When W2O5 (Pmma) is calculated with r2SCAN+U, the atomic volume is 13 Å3/atom.
When V3Ni2Si (Fd-3m) (no spin) is calculated with r2SCAN, the atomic volume is 12 Å3/atom.
When orthorhombic Ag5Au3Si2 (#74) is calculated with r2SCAN, the atomic volume is 18 Å3/atom.
When NaGaCr2O4 (P-3m1) is calculated with r2SCAN+U, the atomic volume is 11 Å3/atom.
We ran r2SCAN on triclinic Co2Zr2TaN5 (#1) and found that its atomic volume is 12 Å3/atom.
We ran r2SCAN+rVV10 on orthorhombic Cs2CuGaI6 (#44) and found that its atomic volume is 41 Å3/atom.
We ran r2SCAN on hexagonal Hf2Mn2AlC3 (#194) and found that its atomic volume is 12 Å3/atom.
When triclinic Lu4O5 (#1) is calculated with r2SCAN, the atomic volume is 15 Å3/atom.
We ran r2SCAN on monoclinic Ba3Ni3As4 (#10) and found that its atomic volume is 24 Å3/atom.
We ran r2SCAN on KNdTc2O6 (R32) and found that its atomic volume is 12 Å3/atom.
When GaAlS3 (Cc) is calculated with HSE06, the atomic volume is 22 Å3/atom.
We ran r2SCAN+rVV10 on tetragonal Au2SbI (#129) (NM calculation) and found that its atomic volume is 31 Å3/atom.